zincblende SiC, B at the C position adjacent to B at the Si position, 3C polytype, charge -1, spin 1/2, about C3v symmetry, nucleus: C with 4 Si at 1.88 to 1.92 Å, 3.15 Å from the atom with the most spin, mean of 3 alike
functional: r2SCAN on HSE06 geometries
remark: in a test radical the isotropic part was over 25% off the all-electron value
isotropic HFCC for ¹³C: 14.0 MHz
dipolar ¹³C hyperfine coupling constant T (A∥ = a_iso + 2T): 3.31 MHz